Computed values

Si(111) covered with hydrogen except at the reacting site, band of the umbrella of SiH3 bonded to Si (2 modes per cell) at the reacting site after the step Si2H6(g) → SiH3* + SiH3* (at two neighbouring top atoms (bare Si and bare Si)), 1.2 nm² supercell by r²SCAN+rVV10 (remark: the product may have lower forms) -> position of the band's lowest-lying mode in the harmonic approximation 848 cm-1, highest harmonic frequency in the band 870 cm-1
α-cristobalite SiO2(101) surface with 4.9 single silanol groups per nm², band of the rock of SiH3 bonded to O (2 modes per cell) at the reacting site after the step O-H* + SiH3(NiPr2) → O-SiH3* + HNiPr2, 1.6 nm² supercell by r²SCAN+rVV10 (remark: such values missed their lab check in r2SCAN+rVV10; the product may have lower forms; less sure, as it couples to atoms that were held) -> position of the band's lowest-lying mode in the harmonic approximation 736 cm-1, highest harmonic frequency in the band 750 cm-1, harmonic infrared absorption frequency for surface-normal polarisation 736 cm-1, harmonic frequency for in-plane polarization 745 cm-1